Zr6PtGe2 in P31m, neutral Pt interstitial, 27-atom cell, from the pure elements by SevenNet-l3i5 (machine-learned potential) => energy of formation -0.5 eV
CaLa2Si2 in P4/mbm, neutral vacancy on the La sublattice (V_La), 30 atoms per supercell, pure elements as reference by GGA-PBEsol => energy of formation 3.4 eV
ordered InP0.5As0.5 in P3m1, neutral vacancy on the P sublattice (V_P) (site 3 of 4), 48 atoms per supercell, pure elements as reference by GGA-PBEsol (remark: doubtful) => energy of formation 2.4 eV
ordered In0.125Ga0.75Al0.125P in P1, neutral vacancy on the Ga sublattice (V_Ga) (site 4 of 6), 32 atoms per supercell, pure elements as reference by LAK (remark: doubtful: it includes the strain energy of another functional's geometry) => energy of formation 3.1 eV
Ga3Sb3Sc10 in P-62m, neutral vacancy on the Sc sublattice (V_Sc) (next to 3 Ga, 3 Sb and 8 Sc), 32 atoms per supercell, pure elements as reference by GGA-PBEsol => energy of formation 2.2 eV
RbLaTl2I6 in R3, neutral La-on-Tl antisite (site 1 of 2), 30-atom cell, from the pure elements by SevenNet-l3i5 (machine-learned potential) => energy of formation -1.2 eV
Ti4CrCN4 in R-3m, neutral N vacancy (next to 3 Cr and 3 Ti), 40-atom cell, from the pure elements by GGA-PBEsol => energy of formation 1.8 eV
YSnSe2O in P4/nmm, neutral Se vacancy (4-fold site), 30-atom cell, from the pure elements by rVV10 => energy of formation 1.1 eV
ordered Cd0.8Hg0.2S0.2Se0.8 in Imm2, neutral Se interstitial (Se_i), 30 atoms per supercell, pure elements as reference by PET-OMat-S (machine-learned potential) => energy of formation 1.3 eV
ordered Sc0.375In0.125Al0.5N in Pm, neutral vacancy on the Al sublattice (V_Al) (site 3 of 4), 48 atoms per supercell, pure elements as reference by HSE => energy of formation 9.3 eV
Al4IrNiRh2 in R-3m, neutral Ni-on-Ir antisite defect (Ni_Ir), 32 atoms per supercell, pure elements as reference by r²SCAN => energy of formation 0.9 eV
Al5As2In2P5 in R3m, neutral P interstitial (P_i), 42 atoms per supercell, pure elements as reference by PET-OMat-S (machine-learned potential) => energy of formation 2.5 eV
GeI2Sr4Te in P2/m, neutral vacancy on the I sublattice (V_I) (site 1 of 2), 32 atoms per supercell, pure elements as reference by MACE-MPA-0+D3(BJ) (machine-learned potential) => energy of formation 3.9 eV
Al4RuTaTi2 in Pmm2, neutral Ti-on-Ta antisite defect (Ti_Ta), 32 atoms per supercell, pure elements as reference by PET-OMAD-S (machine-learned potential) => energy of formation -0.4 eV
O8P2RbTa in C2/m, neutral vacancy on the P sublattice (V_P), 36 atoms per supercell, pure elements as reference by SevenNet-l3i5 (machine-learned potential) => energy of formation 10.9 eV
CdZn5S5Se in Cm, neutral Zn vacancy (site 1 of 5), 36-atom cell, from the pure elements by optB88-vdW (remark: doubtful: it includes the strain energy of another functional's geometry) => energy of formation 3.5 eV
Ge11Si in R3, neutral Ge vacancy (site 6 of 7), 48-atom cell, Si-rich by LDA (remark: doubtful: it includes the strain energy of another functional's geometry) => energy of formation 2.5 eV
AlSiTa4 in P4/mcc, neutral vacancy on the Ta sublattice (V_Ta), 24 atoms per supercell, pure elements as reference by MACE-MPA-0 (machine-learned potential) => energy of formation 3.2 eV
CuGa5Te8 in P-42m, neutral vacancy on the Te sublattice (V_Te) (next to 3 Ga), 28 atoms per supercell, pure elements as reference by N12 (remark: doubtful: it includes the strain energy of another functional's geometry) => energy of formation 2.4 eV
Ge6Hf5Mo5 in P321, neutral vacancy on the Mo sublattice (V_Mo) (14-fold site), 32 atoms per supercell, pure elements as reference by HSE (remark: doubtful: it includes the strain energy of another functional's geometry) => energy of formation 0.7 eV
CuTi3Zn2 in P4/mmm, neutral Cu-on-Zn antisite defect (Cu_Zn), 24 atoms per supercell, pure elements as reference by HSE (remark: doubtful: it includes the strain energy of another functional's geometry) => energy of formation 0.5 eV
C38-type manganese aluminum germanide, neutral Al-on-Ge antisite defect (Al_Ge), 24 atoms per supercell, pure elements as reference by r²SCAN => energy of formation 0.2 eV
Al6GaN3P4 in R3m, neutral vacancy on the N sublattice (V_N) (next to 3 Al and 1 Ga), 42 atoms per supercell, pure elements as reference by LDA (remark: doubtful: it includes the strain energy of another functional's geometry) => energy of formation 3.3 eV
Au4Mg4Sr3 in Immm, neutral Mg-on-Sr antisite defect (Mg_Sr) (14-fold site), 33 atoms per supercell, pure elements as reference by r²SCAN => energy of formation 1.5 eV
FeNi6Rh in P-6m2, neutral vacancy on the Ni sublattice (V_Ni) (site 2 of 2), 24 atoms per supercell, pure elements as reference by GGA-PBEsol => energy of formation 1.6 eV
Al4NiRh2Ru in P4mm, neutral vacancy on the Al sublattice (V_Al) (next to 6 Al, 4 Rh and 4 Ru), 32 atoms per supercell, pure elements as reference by r²SCAN (remark: doubtful) => energy of formation 4.0 eV
Mo3Si4 in I4/mmm, neutral vacancy on the Mo sublattice (V_Mo) (14-fold site), 35-atom supercell, Si-rich conditions by r²SCAN => energy of formation 2.4 eV
Ba4C2CuNaO10 in I-42m, neutral vacancy on the C sublattice (V_C), 36 atoms per supercell, pure elements as reference by r²SCAN+rVV10 => energy of formation 6.9 eV
La3PdSn3Ge2 in P31m, neutral Pd-on-Ge antisite, 27-atom cell, from the pure elements by r²SCAN+D3(BJ)-ATM => energy of formation -0.8 eV
Co3Ge4Y2Zn in P-4m2, neutral vacancy on the Co sublattice (V_Co) (5-fold site), 30 atoms per supercell, pure elements as reference by MACE-MPA-0 (machine-learned potential) => energy of formation 0.5 eV
Ag7Au3Zn in P3, neutral Zn-on-Ag antisite defect (Zn_Ag) (next to 9 Ag and 3 Au), 33 atoms per supercell, pure elements as reference by MACE-MPA-0 (machine-learned potential) => energy of formation -0.3 eV
Sr3Cr2O8 in C2, neutral Sr vacancy (8-fold site), 26-atom cell, from the pure elements by r²SCAN+rVV10 (remark: doubtful: it includes the strain energy of another functional's geometry) => energy of formation 6.3 eV